Within r2SCAN+rVV10, K4U3PuS8 [R-3m] is found to have an electrons per atom (filled shells, K 3p) of 6.0, a band centre from the Fermi level (filled shells, K 3p) of -15.07 eV, an electrons per atom (filled shells, U 6d) of 2.1, an electrons per atom (filled shells, U 5f) of 3.1, a band centre from the Fermi level (filled shells, U 5f) of -0.82 eV and an electrons per atom (filled shells, Pu 6d) of 2.0.
Within r2SCAN+rVV10, CsRb2Au3P2 [R-3m] is found to have an electrons per atom (filled shells, Cs 5p) of 6.0, a band centre from the valence band top (filled shells, Cs 5p) of -9.47 eV, an electrons per atom (filled shells, Rb 4p) of 6.0, a band centre from the valence band top (filled shells, Rb 4p) of -11.83 eV, an electrons per atom (filled shells, Au 5d) of 9.7 and a band centre from the valence band top (filled shells, Au 5d) of -3.74 eV.
Within r2SCAN+rVV10, As1 Te1 [#139] is found to have an electrons per atom (filled shells, As 4s) of 1.9, a band centre from the Fermi level (filled shells, As 4s) of -10.91 eV, an electrons per atom (filled shells, As 4p) of 3.2, a band centre from the Fermi level (filled shells, As 4p) of -3.67 eV, an electrons per atom (filled shells, Te 5s) of 1.9 and a band centre from the Fermi level (filled shells, Te 5s) of -11.67 eV.
F5 Mn3 O1 [#2] was studied in r2SCAN+U, where its electrons per atom (filled shells, Mn 3d) equals 5.0, its band centre from the valence band top (filled shells, Mn 3d) equals -2.70 eV, its electrons per atom (filled shells, O 2p) equals 5.1, its band centre from the valence band top (filled shells, O 2p) equals -2.88 eV, its electrons per atom (filled shells, F 2p) equals 5.7 and its band centre from the valence band top (filled shells, F 2p) equals -5.11 eV.
Within DFT (r2SCAN), Ni2 Pd1 Sc6 [#71] is found to have an electrons per atom (filled shells, Sc 3d) of 1.9, a band centre from the Fermi level (filled shells, Sc 3d) of -1.47 eV, an electrons per atom (filled shells, Ni 3d) of 8.9, a band centre from the Fermi level (filled shells, Ni 3d) of -2.31 eV, an electrons per atom (filled shells, Pd 4d) of 9.3 and a band centre from the Fermi level (filled shells, Pd 4d) of -3.64 eV.
CaY2Au4Zn [R-3m] was studied in DFT (r2SCAN), where its electrons per atom (filled shells, Y 4d) equals 2.4, its band centre from the Fermi level (filled shells, Y 4d) equals -2.71 eV, its electrons per atom (filled shells, Au 5d) equals 9.7, its band centre from the Fermi level (filled shells, Au 5d) equals -4.90 eV, its electrons per atom (filled shells, Zn 3d) equals 10 and its band centre from the Fermi level (filled shells, Zn 3d) equals -7.30 eV.
Within r2SCAN+rVV10, Ba2 Bi1 Te1 [#63] is found to have an electrons per atom (filled shells, Ba 5p) of 6.0, a band centre from the Fermi level (filled shells, Ba 5p) of -14.13 eV, an electrons per atom (filled shells, Bi 6s) of 1.9, a band centre from the Fermi level (filled shells, Bi 6s) of -10.35 eV, an electrons per atom (filled shells, Bi 6p) of 4.3 and a band centre from the Fermi level (filled shells, Bi 6p) of -1.79 eV.
Cu1 F6 Rb2 Rh1 [#225] was studied in DFT (r2SCAN), where its electrons per atom (filled shells, F 2p) equals 5.7 and its band centre from the valence band top (filled shells, F 2p) equals -5.37 eV.